First-principles data

Au<sub>2</sub>Cr<sub>3</sub>V<sub>3</sub> (#155), 1:1 superlattice
functional: SevenNet-0 (machine-learned potential)
mean atomic volume: 14.0 Å^3/atom

ordered GaTe<sub>0.5</sub>S<sub>0.5</sub> (#186)
functional: GLLB-SC
theoretical VBM–CBM gap: 1.37 eV